## NbTa3Cu4O12 in C2, no. 5
PBEsol+U results
remark: doubtful: it includes the strain energy of another functional's geometry
energy of mixing from CuNbO3 and CuTaO3 in the C2/m structure: 1.065 meV/atom